Computed values

crystal & space group & theory & ΔHf [eV per atom] \\
\hline
IrAsTe & P213 & r²SCAN+rVV10 & -0.51 \\
platinum rhodium oxide PtRhO4 & P21/c & r²SCAN & -0.78 \\
potassium praseodymium telluride KPrTe2 & R-3m & PBE & -1.42 \\
VMn4B2P & I4/mcm & r²SCAN & -0.51 \\
CoFe4O8 & R3m & r²SCAN+U & -1.42 \\
Cs2NaInF6 double perovskite & - & PBE & -2.74 \\
Hf2CoGa8 & P4/mmm & r²SCAN & -0.36 \\
strontium tantalum oxide SrTa2O6 & P63/mcm & r²SCAN & -3.26 \\